Task: estimate the r²SCAN ΔSCF on r²SCAN+rVV10 geometries result for a surface Mo atom (bonded to 10 Mo, and to Cl and Si of the adsorbate; 0.1 Å above the adsorbate-free surface's top heavy atom; one of 5 alike) beside reacted Si2Cl6 (split into 2 × ClSi (on Mo) and 4 × Cl (on Mo)) on bare (110)-oriented molybdenum surface (θ = 0.89 nm⁻²) (remark: its lab check passed, but had no case like this; other products may be lower).
Answer: core-level Mo 3d5/2 binding energy (from the Fermi level, calibrated to one measured line) 227.85 eV, core-level Mo 3d5/2 binding-energy shift (relative to the substrate's own line) -0.05 eV, initial-state part of the Mo 3d5/2 shift (relative to the substrate's own line) 0.05 eV and final-state (screening) part of the Mo 3d5/2 shift (relative to the substrate's own line) -0.10 eV